Simulation summary

DFT-r2SCAN run on KPt6AgB2 (space group P6/mmm) finished: imaginary part of the interband dielectric function at 0.5 eV = 31, imaginary part of the interband dielectric function at 0.75 eV = 19, imaginary part of the interband dielectric function at 1 eV = 22, imaginary part of the interband dielectric function at 1.25 eV = 35, imaginary part of the interband dielectric function at 1.5 eV = 43, imaginary part of the interband dielectric function at 2 eV = 15
DFT-r2SCAN run on monoclinic Ga2Hf4In5 (space group P2/m, no. 10) finished: imaginary part of the interband dielectric function at 3 eV = 20, imaginary part of the interband dielectric function at 5 eV = 11